Calculated properties

Calculations on NH4AgMoSe4 (space group P1) with r²SCAN+rVV10 yield a ΔEf of -0.35 eV/atom.

With r2SCAN meta-GGA, we obtain for SrYNi2In4 (space group Amm2) a Sr 4d projected DOS at the Fermi level (states/eV per Sr atom) of 0.42, an Y 4d projected DOS at the Fermi level (states/eV per Y atom) of 0.79, a Ni 3d projected DOS at the Fermi level (states/eV per Ni atom) of 0.38, an In 5s projected DOS at the Fermi level (states/eV per In atom) of 0.051 and an In 5p projected DOS at the Fermi level (states/eV per In atom) of 0.39.

With r²SCAN+rVV10, we obtain for Sr₃AsP₂ (space group P6̄2m) a NN P–P separation of 2.33 Å, a NN As–As separation of 2.47 Å, a Sr–P nearest-neighbor distance of 3.03 Å and a Sr–As nearest-neighbor distance of 3.12 Å.

Calculations on AuSc₄Se₃ (space group P2/c) with r2SCAN meta-GGA yield a number of electrons in occupied 5d states per Au atom of 9.5, a centre of gravity of the occupied Au 5d states with respect to the Fermi energy of -5.42 eV, a number of electrons in occupied 3d states per Sc atom of 1.9, a centre of gravity of the occupied Sc 3d states with respect to the Fermi energy of -2.79 eV, a number of electrons in occupied 4p states per Se atom of 4.8 and a centre of gravity of the occupied Se 4p states with respect to the Fermi energy of -4.89 eV.